Computed values

compound; system; method; remark; result
a-InZnO (In:Zn = 2:1); O atom (bonded to 3 In and 1 Zn at 2.01 to 2.19 Å), defect-free, melt-quenched sample 4; HSE06 on r2SCAN geometries; "such values missed their lab check; a learned potential made the glass"; quadrupole coupling C_Q of ¹⁷O 1.34 MHz
amorphous In-Ga oxide (In:Ga = 3:1); O atom (bonded to 3 In and 1 Ga at 2.02 to 2.64 Å), defect-free, quenched sample 5; r²SCAN; "such values missed their lab check; a learned potential made the glass"; "quadrupole coupling C_Q of ¹⁷O 2.63 MHz; field-gradient asymmetry η 0.71"
a-GaZnO (Ga:Zn = 5:1); "O atom (bonded to 3 Ga and 1 Zn; 3.89 Å from the defect) at interstitial H (charge -1; as H on metal; nearest metals Ga at 1.5 Å, Ga at 2.7 Å, Ga at 2.8 Å, Ga at 3.2 Å and Zn at 3.4 Å)"; HSE06 on r2SCAN geometries; "such values missed their lab check; a learned potential made the glass; usually not the lowest form at this charge; the sign means little, as η is near 1"; quadrupole coupling C_Q of ¹⁷O -2.52 MHz
amorphous Ga₂O₃; O atom (bonded to 3 Ga at 1.78 to 1.93 Å), defect-free, melt-quenched sample 6; r²SCAN; "such values missed their lab check; a learned potential made the glass"; "quadrupole coupling C_Q of ¹⁷O 5.63 MHz; field-gradient asymmetry η 0.20"
amorphous In-Ga-Zn oxide (In:Ga:Zn = 2:3:1); "O atom (bonded to 1 In and 2 Ga; 3.41 Å from the defect) at an O vacancy holding two H (charge 0; as two H on metals; the missing O was bonded to 1 In and 2 Ga; nearest metals Ga at 1.8 Å, In at 2.2 Å, Ga at 2.4 Å, Ga at 3.4 Å and Ga at 3.8 Å)"; r²SCAN; "such values missed their lab check; a learned potential made the glass"; "quadrupole coupling C_Q of ¹⁷O 6.07 MHz; field-gradient asymmetry η 0.38"
amorphous Ga-Zn oxide (Ga:Zn = 2:1); "O atom (bonded to 3 Ga; 3.14 Å from the defect) at interstitial H (charge -1; as a hydroxyl; nearest metals Ga at 2.3 Å, Zn at 2.4 Å, Ga at 2.5 Å, Ga at 2.5 Å and Zn at 2.7 Å)"; r²SCAN; "such values missed their lab check; a learned potential made the glass; metals trap two of the electrons; includes a lasting rearrangement of the glass"; "quadrupole coupling C_Q of ¹⁷O 5.43 MHz; field-gradient asymmetry η 0.20"
a-InZnO (In:Zn = 1:2); "O atom (bonded to 4 Zn; 2.83 Å from the defect) at interstitial H (charge +1; as a hydroxyl; nearest metals Zn at 2.5 Å, In at 2.6 Å, Zn at 2.6 Å, Zn at 2.6 Å and In at 3.0 Å)"; HSE06 on r2SCAN geometries; "such values missed their lab check; a learned potential made the glass; includes a lasting rearrangement of the glass"; quadrupole coupling C_Q of ¹⁷O 1.82 MHz
amorphous oxide with a metal composition of In:Ga:Zn = 1:2:1; "O atom (bonded to 1 In, 1 Ga and 2 Zn; 3.42 Å from the defect) at an O vacancy with one H 3.9 Å away (charge -1; as H on metal; the missing O was bonded to 1 In, 2 Ga and 1 Zn; the metals nearest to the vacant site are Ga at 1.8 Å, In at 2.0 Å, In at 2.2 Å, Zn at 2.5 Å and In at 3.2 Å)"; r²SCAN; "such values missed their lab check; a learned potential made the glass; the structure isn't a minimum in HSE06; metals trap two of the electrons, and in HSE06 such forms are almost never as stable as charge +1"; "quadrupole coupling C_Q of ¹⁷O 1.32 MHz; field-gradient asymmetry η 0.61"
amorphous InGaZnO₄ quenched at 270 K/ps; "O atom (bonded to 1 In, 1 Ga and 2 Zn; 2.89 Å from the defect) at an O vacancy (charge +2; the missing O was bonded to 1 In, 1 Ga and 1 Zn; nearest metals Zn at 1.9 Å, In at 2.2 Å, Zn at 2.5 Å, Ga at 3.1 Å and Zn at 3.4 Å)"; LAK on r2SCAN geometries; "such values missed their lab check; a learned potential made the glass; includes a lasting rearrangement of the glass"; quadrupole coupling C_Q of ¹⁷O 2.94 MHz
amorphous oxide with a metal composition of In:Ga:Zn = 1:3:2; O atom (bonded to 1 In and 3 Zn at 1.94 to 2.17 Å), defect-free, melt-quenched sample 8; r²SCAN; "such values missed their lab check; a learned potential made the glass"; "quadrupole coupling C_Q of ¹⁷O -2.66 MHz; field-gradient asymmetry η 0.49"
amorphous In-Zn oxide (In:Zn = 1:3); "O atom (bonded to 1 In and 3 Zn; 2.41 Å from the defect) at an O vacancy holding one H (charge -1; as H on metal; the missing O was bonded to 3 In and 1 Zn; nearest metals In at 1.6 Å, In at 2.0 Å, Zn at 2.3 Å, In at 2.7 Å and In at 3.6 Å)"; LAK on r2SCAN geometries; "such values missed their lab check; a learned potential made the glass; it may ionize in a larger cell; metals trap two of the electrons, and in HSE06 such forms are almost never as stable as charge +1"; quadrupole coupling C_Q of ¹⁷O 3.31 MHz
a-GaZnO (Ga:Zn = 1:5); O atom (bonded to 4 Zn at 1.96 to 2.03 Å), defect-free, melt-quenched sample 5; HSE06 on r2SCAN geometries; "such values missed their lab check; a learned potential made the glass"; quadrupole coupling C_Q of ¹⁷O -1.72 MHz
amorphous oxide with a metal composition of In:Ga:Zn = 10:1:1; O atom (bonded to 4 In at 2.25 to 2.40 Å), defect-free, melt-quenched sample 6; r²SCAN; "such values missed their lab check; a learned potential made the glass"; "quadrupole coupling C_Q of ¹⁷O -3.08 MHz; field-gradient asymmetry η 0.84"
amorphous oxide with a metal composition of In:Ga:Zn = 1:4:1; O atom (bonded to 1 In, 1 Ga and 1 Zn at 1.82 to 2.11 Å), defect-free, melt-quenched sample 4; r²SCAN; "such values missed their lab check; a learned potential made the glass"; "quadrupole coupling C_Q of ¹⁷O 6.25 MHz; field-gradient asymmetry η 0.20"
amorphous oxide with a metal composition of In:Ga:Zn = 2:1:2; "O atom (bonded to 2 In and 2 Zn; 3.80 Å from the defect) at an O vacancy (charge 0; the missing O was bonded to 1 Ga and 3 Zn; nearest metals Zn at 1.2 Å, Ga at 1.9 Å, Zn at 2.3 Å, Zn at 2.6 Å and Zn at 3.6 Å)"; HSE06 on r2SCAN geometries; "such values missed their lab check; a learned potential made the glass"; quadrupole coupling C_Q of ¹⁷O -1.29 MHz
amorphous Ga-Zn oxide (Ga:Zn = 1:1); "O atom (bonded to 2 Ga and 2 Zn; to 1 Ga and 2 Zn without the defect; 3.35 Å from the defect) at interstitial H (charge +1; as a hydroxyl; nearest metals Ga at 2.4 Å, Zn at 2.4 Å, Ga at 2.7 Å, Ga at 2.7 Å and Zn at 2.9 Å)"; LAK on r2SCAN geometries; "such values missed their lab check; a learned potential made the glass; includes a lasting rearrangement of the glass"; quadrupole coupling C_Q of ¹⁷O -3.19 MHz
amorphous In-Ga-Zn oxide (In:Ga:Zn = 2:1:1); "O atom (bonded to 3 In; 3.44 Å from the defect) at an O vacancy (charge +2; the missing O was bonded to 2 In and 1 Ga; nearest metals In at 2.0 Å, In at 2.3 Å, Ga at 2.5 Å, In at 3.1 Å and In at 3.4 Å)"; r²SCAN; "such values missed their lab check; a learned potential made the glass; includes a lasting rearrangement of the glass"; "quadrupole coupling C_Q of ¹⁷O 4.70 MHz; field-gradient asymmetry η 0.50"
amorphous In-Ga oxide (In:Ga = 1:5); "O atom (bonded to 3 Ga; 2.61 Å from the defect) at an O vacancy holding one H (charge +1; as H on metal; the missing O was bonded to 3 Ga; nearest metals Ga at 1.8 Å, Ga at 1.9 Å, Ga at 2.2 Å, Ga at 3.6 Å and Ga at 3.8 Å)"; r²SCAN; "such values missed their lab check; a learned potential made the glass"; "quadrupole coupling C_Q of ¹⁷O 5.28 MHz; field-gradient asymmetry η 0.50"
amorphous oxide with a metal composition of In:Ga:Zn = 3:1:1; "O atom (bonded to 3 In and 1 Ga; 3.98 Å from the defect) at interstitial H (charge +1; as a hydroxyl; nearest metals Zn at 2.4 Å, Zn at 2.4 Å, In at 2.7 Å, In at 2.9 Å and Ga at 3.0 Å)"; r²SCAN; "such values missed their lab check; a learned potential made the glass"; "quadrupole coupling C_Q of ¹⁷O -1.78 MHz; field-gradient asymmetry η 0.70"
amorphous oxide with a metal composition of In:Ga:Zn = 5:1:6; "O atom (bonded to 2 In and 2 Zn; 2.91 Å from the defect) at an O vacancy holding one H (charge -1; as H on metal; the missing O was bonded to 1 In, 1 Ga and 2 Zn; nearest metals Ga at 1.5 Å, Zn at 1.9 Å, In at 2.0 Å, Zn at 2.7 Å and Zn at 2.8 Å)"; LAK on r2SCAN geometries; "such values missed their lab check; a learned potential made the glass; it may ionize in a larger cell; metals trap two of the electrons, and in HSE06 such forms are almost never as stable as charge +1"; quadrupole coupling C_Q of ¹⁷O 1.35 MHz
amorphous oxide with a metal composition of In:Ga:Zn = 3:2:1; "O atom (bonded to 3 In and 1 Ga; 3.30 Å from the defect) at an O vacancy with two H 2.1 and 4.1 Å away (charge +2; as one H on metal and a hydroxyl; the missing O was bonded to 1 In and 2 Ga; the metals nearest to the vacant site are Ga at 2.4 Å, In at 2.5 Å, Ga at 2.6 Å, In at 3.2 Å and In at 3.3 Å)"; r²SCAN; "such values missed their lab check; a learned potential made the glass"; "quadrupole coupling C_Q of ¹⁷O -2.44 MHz; field-gradient asymmetry η 0.56"
amorphous oxide with a metal composition of In:Ga:Zn = 4:1:1; O atom (bonded to 1 In, 1 Ga and 1 Zn at 1.85 to 2.17 Å), defect-free, melt-quenched sample 5; HSE06 on r2SCAN geometries; "such values missed their lab check; a learned potential made the glass; the sign means little, as η is near 1"; quadrupole coupling C_Q of ¹⁷O 4.24 MHz
amorphous oxide with a metal composition of In:Ga:Zn = 1:1:4; "O atom (bonded to 2 Ga and 1 Zn; 3.04 Å from the defect) at an O vacancy with one H 3.4 Å away (charge -1; as H on metal; the missing O was bonded to 1 Ga and 2 Zn; the metals nearest to the vacant site are Zn at 1.6 Å, Zn at 1.7 Å, Zn at 2.1 Å, Zn at 2.2 Å and Zn at 3.3 Å)"; HSE06 on r2SCAN geometries; "such values missed their lab check; a learned potential made the glass; it may ionize in a larger cell; metals trap two of the electrons, and in HSE06 such forms are almost never as stable as charge +1; includes a lasting rearrangement of the glass"; quadrupole coupling C_Q of ¹⁷O 4.79 MHz
a-InGaO (In:Ga = 2:1); "O atom (bonded to 2 In and 1 Ga; 3.97 Å from the defect) at an O vacancy (charge +2; the missing O was bonded to 4 In; nearest metals In at 2.2 Å, In at 2.3 Å, In at 2.3 Å, In at 2.5 Å and In at 3.6 Å)"; r²SCAN; "such values missed their lab check; a learned potential made the glass"; "quadrupole coupling C_Q of ¹⁷O 4.59 MHz; field-gradient asymmetry η 0.09"
a-InGaO (In:Ga = 1:1); O atom (bonded to 3 In at 2.04 to 2.14 Å), defect-free, melt-quenched sample 5; r²SCAN; "such values missed their lab check; a learned potential made the glass"; "quadrupole coupling C_Q of ¹⁷O 6.52 MHz; field-gradient asymmetry η 0.07"
a-InGaO (In:Ga = 1:2); "O atom (bonded to 1 In and 2 Ga; 2.21 Å from the defect) at interstitial H (charge +1; as a hydroxyl; nearest metals Ga at 2.3 Å, Ga at 2.4 Å, In at 2.8 Å, Ga at 3.0 Å and Ga at 3.0 Å)"; HSE06 on r2SCAN geometries; "such values missed their lab check; a learned potential made the glass"; quadrupole coupling C_Q of ¹⁷O 4.89 MHz
a-GaZnO (Ga:Zn = 1:2); "O atom (bonded to 1 Ga and 2 Zn; 3.02 Å from the defect) at interstitial H (charge -1; as a hydroxyl; nearest metals Zn at 2.3 Å, Zn at 2.4 Å, Zn at 2.6 Å, Zn at 2.7 Å and Ga at 3.0 Å)"; HSE06 on r2SCAN geometries; "such values missed their lab check; a learned potential made the glass; metals trap two of the electrons, and in HSE06 such forms are almost never as stable as charge +1; includes a lasting rearrangement of the glass; the sign means little, as η is near 1"; quadrupole coupling C_Q of ¹⁷O 4.76 MHz
amorphous In-Zn oxide (In:Zn = 5:1); "O atom (bonded to 4 In; to 3 In without the defect; 3.06 Å from the defect) at an O vacancy (charge +2; the missing O was bonded to 4 In; nearest metals In at 1.8 Å, In at 2.4 Å, In at 2.9 Å, In at 3.0 Å and Zn at 3.2 Å)"; r²SCAN; "such values missed their lab check; a learned potential made the glass"; "quadrupole coupling C_Q of ¹⁷O -2.34 MHz; field-gradient asymmetry η 0.56"
amorphous oxide with a metal composition of In:Ga:Zn = 2:1:3; "O atom (neighbours Zn at 1.91 Å (which has 4 O), Ga at 1.91 Å (4 O), Zn at 1.96 Å (4 O), In at 2.26 Å (6 O); 2.78 Å from the defect) at an O vacancy (charge 0; the missing O was bonded to 2 In and 1 Zn; nearest metals In at 2.0 Å, Zn at 2.3 Å, In at 2.6 Å, Zn at 2.6 Å and In at 3.0 Å)"; HSE06 on r2SCAN geometries; "such values missed their lab check; a learned potential made the glass; it may ionize in a larger cell"; "quadrupole coupling C_Q of ¹⁷O -2.23 MHz; field-gradient asymmetry η 0.54"
amorphous In2O3; O atom (bonded to 4 In at 2.12 to 2.17 Å), defect-free, quenched sample 6; HSE06 on r2SCAN geometries; "such values missed their lab check; a learned potential made the glass; the sign means little, as η is near 1"; quadrupole coupling C_Q of ¹⁷O 1.86 MHz